First-principles data

We ran r2SCAN on HSE06 geometries on mercury replacing silicon (Hg_Si) in beta-Si3N4 (charge +1, spin 3/2, about C1 symmetry, nucleus: Si with 4 N at 1.71 to 1.74 Å, 1.74 Å from the atom with the most spin, the higher in isotropic coupling's size of 2 such) (remark: the ground state is unsure; the isotropic part lacks core polarization) and found that its isotropic part of the ²⁹Si hyperfine tensor is 9.41 MHz and its A_dip(²⁹Si) (A∥ = A_iso + 2A_dip) is -0.09 MHz.
We ran PBEsol on rescaled r2SCAN geometries on a free-standing [2-1-10] NW (diameter 1.91 nm) of MoP (molybdenum phosphide) (P-6m2, No. 187) (64 atoms per unit cell, composition Mo32P32) (remark: this method missed its lab check on elements' work functions) and found that its work function is 4.55 eV.
We ran rev-vdW-DF2 on an ordered monolayer of the phosphonic acid C18H39O3P (R-PO(OH)2 → RPO3* + H2, R = octadecyl) on bare Pt(111) (remark: not checked against measurements; a small difference, which magnifies errors) and found that its energy change per molecule added on taking the packing density from 3.75 to 4.28 per nm² (negative if energy is released) is -1.7 eV and its energy change per molecule added on taking the packing density from 4.28 to 5.00 per nm² (negative if energy is released) is -0.4 eV.
When W on Au's site at the coherent twin boundary on (111) in Au (Fm-3m) is calculated with r²SCAN (remark: not checked against measurements), the segregation energy at the site closest to the fault plane (negative = bound) is 0.084 eV and the segregation energy at the lowest-energy site near the fault (negative = bound) is 0.035 eV.
When the H abstraction step Ir(N,N′-dimethylacetamidinate)(CO)2* → Ir(CH3NC(CH3)NCH2)(CO)2* + H* on iridium(111) at a CN precoverage of 6.2 nm⁻² (1.61 nm² cell, Me-amd: N,N'-dimethylacetamidinate) is calculated with r2SCAN+rVV10//rev-vdW-DF2 (remark: the same calculation in rev-vdW-DF2 missed its lab check on clean surfaces' barriers; the layer rearranges into a higher form than its reference, and a lower one may exist; the search may have missed a lower arrangement of the layer), the reaction barrier measured from the adsorbed reactant is 0.92 eV, the activation energy of the reverse reaction from the separately adsorbed products is 0.16 eV and the apparent activation energy relative to the gas-phase reactant is -2.78 eV.
When a parallel bilayer of CdI2-type ZnBr2 on GaSe in AbbA BcA stacking (site letters run upward, cations lowercase and anions uppercase, layers constrained to equal in-plane lattice constants) is calculated with rev-vdW-DF2 (remark: not checked against measurements), the potential step (top vacuum minus bottom vacuum) is 63.8 mV, the ω_shear (rigid layers) is 13.1 cm⁻¹ and the rigid-layer breathing mode frequency is 26.8 cm⁻¹.
We ran rev-vdW-DF2//r2SCAN+rVV10 on the reaction Zr* + F* + Si(CH3)3(OCH3)(g) → Zr(OCH3)* + SiF(CH3)3(g) at a top Zr atom (originally bonded to 6 F) on ZrF4 in the amorphous phase (surface unit cell of 1.39 nm²) (remark: not checked against measurements; one site of one small amorphous model) and found that its ΔE_uptake of the ligand is -0.49 eV.
We ran HSE06 (relaxed in HSE06) on an extra H₂O molecule, whole or dissociated into two OH groups, in amorphous In-Zn oxide (In:Zn = 1:3) (remark: a learned potential made the glass; not checked against measurements, and a related check on crystals missed; the sites that gave a value needn't be typical) and found that its standard deviation over sites neighbouring voids of the molecule → 2 OH dissociation energy is 0.14 eV.